First-principles data

Formula, Method, Density [g/cm³], Energy above competing phases [meV/atom], Cohesive energy [eV/atom], observed
defect chalcopyrite HgIn₂Se₄, r2SCAN+rVV10, 6.20, -22, 2.98, density 6.3 g/cm³ (defect chalcopyrite)